First-principles data

r2SCAN+rVV10//rev-vdW-DF2 predicts that Ru(acac)2(CO)2 adsorbed on Ru(10-15) precovered with 8.9 H per nm² (1.69 nm² cell, acac: acetylacetonate) (remark: the same calculation in rev-vdW-DF2 missed its lab check on clean surfaces; an adsorbed state may be short-lived; it binds differently on the clean surface) has a weakening of adsorption relative to the clean surface (positive if weaker) of 1.02 eV.